Compound, Space group, Method, Result
Cd3Mn2Te5, I-4m2, r2SCAN, AFM ordering temperature (T_N) 98 K; mean-field transition temperature T_MF 185 K; θ_CW -197 K; total magnon bandwidth W_mag 20 meV; maximum magnon velocity 9.9 km s⁻¹; lowest magnon velocity 0.10 km s⁻¹
triclinic ScPSe3S, "P-1, No. 2", r2SCAN+rVV10, hole DOS effective mass 2.3 m0; effective density of states in the valence band at 300 K 8.7e+19 cm⁻³; E(VB) − E(VB−1) 0.05 eV